DFT results

With r2SCAN+rVV10//PBE0-D3(BJ), we obtain for the gas-phase reaction SiCl3CH3 → CH3 + SiCl3 (remark: not checked against measurements) a ΔrH(298 K) of 362.6 kJ mol⁻¹.